Simulation summary

| Compound | Symmetry | Method | Result |
|---|---|---|---|
| Au2B | Pnnm, No. 58 | AM05 | density of states within about 0.4 eV of the Fermi level 0.329 states/eV per atom |
| AuSi2SrZn | F222, No. 22 | OFR2 | volume 19 Å³ per atom |
| LuSeF | P4/nmm | WC | calculated band gap 1.0 eV |
| AlCo7 | Fm-3m, No. 225 | DFT-PBEsol | volume 11 Å³ per atom |
| ZrSn2Te6 | P-31m | rVV10 | density 6.097 g/cm³; mean distance to the nearest neighbour 2.976 Å; lattice constant a 7.533 Å; lattice constant c 6.065 Å; mean distance from the Sn site to its 6 nearest neighbours 3.096 Å |
| CuRbSe | I4/mmm, No. 139 | DFT (LDA) | calculated band gap 1.1 eV |
| MgTiRhGa | F-43m | DD-r2SCANH | calculated smallest direct gap 1.661 eV |
| Ag3RbSeTe | P3m1, No. 156 | DFT (LDA) | elastic constant C33 15.01 GPa; elastic constant C44 15.50 GPa; highest zone-centre vibration of the computed cell 264.7 cm⁻¹; Poisson's ratio (Hill average) 0.259; longitudinal speed of sound in a polycrystal 2.385 km/s; transverse speed of sound in a polycrystal 1.360 km/s |